Calculated properties

formula & space group & functional & remark & result \\
\hline
ZnBiS₂Cl & C2/m, #12 & WC & - & mh* (harmonic average over directions) 0.504 m_e \\
Ba₃TiSn₂O₉ & P-3m1, #164 & r2SCAN-L & doubtful & mh* (harmonic average over directions) 1.154 m_e \\
LiTiNO & Pmmn, #59 & PBEsol+U & - & mh* (harmonic average over directions) 0.387 m_e \\
Ca₂YAuO₆ & Fm-3m, #225 & HSE06 & doubtful & mh* (harmonic average over directions) 2.245 m_e \\
Cd₄SiGeO₈ & F-43m, #216 & PBEsol & - & mh* (harmonic average over directions) 1.171 m_e; Voigt–Reuss–Hill shear modulus 49.60 GPa; polycrystalline Young's modulus (Hill) 135.0 GPa; elastic stiffness constant C11 227.3 GPa; elastic stiffness constant C12 129.4 GPa \\
Cu4TiSe4 & I-42m & LDA & doubtful & mh* (harmonic average over directions) 1.079 m_e \\
BaRaPd₂O₆ & P3m1, #156 & PBEsol & doubtful & mh* (harmonic average over directions) 2.023 m_e \\
Li₂InGaSe₄ & I-4, #82 & TASK & - & mh* (harmonic average over directions) 0.648 m_e \\
ScAl₄Sb₃P₂ & P1, #1 & r²SCAN & - & mh* (harmonic average over directions) 0.736 m_e; Voigt–Reuss–Hill shear modulus 24.86 GPa; polycrystalline Young's modulus (Hill) 65.84 GPa; frequency of the highest optical mode at Γ in the computed cell 401.0 cm^-1; energy of mixing ΔE_mix (reference states: ScAl₄P₅ and ScAl₄Sb₅, both in space group I-4) 40.02 meV per atom; Voigt-Reuss-Hill Poisson ratio ν_VRH 0.324 \\
K3NaCl4 & Cmmm & r²SCAN & - & mh* (harmonic average over directions) 1.639 m_e \\
Ag₂ScF₅ & Immm, #71 & optPBE-vdW & doubtful & mh* (harmonic average over directions) 3.042 m_e \\
HfTi2GeC4 & P3m1 & GLLB-SC & doubtful & mh* (harmonic average over directions) 1.462 m_e \\